Computed values

a-InGaZnO$_4$ (low density, 4.75 g/cc), O atom (bonded to 1 In, 1 Ga and 1 Zn; to 2 In, 1 Ga and 1 Zn without the defect; 3.29 Å from the defect) at an O vacancy (charge +2; the missing O was bonded to 2 In and 2 Zn; nearest metals Zn at 1.9 Å, Zn at 2.3 Å, In at 2.3 Å, In at 3.0 Å and Zn at 3.3 Å)
functional: r²SCAN
remark: not checked against measurements; a learned potential made the glass; the structure isn't a minimum in HSE06; includes a lasting rearrangement of the glass; without the cell's charged background, about 0.2 eV higher per unit of positive charge; with the core hole its sign may differ
O 1s binding energy shift in the initial-state approximation, relative to the O mean in the pristine film: -0.51 eV
initial-state contribution to the O 1s binding energy shift, referenced to the same atom with no defect present: -0.74 eV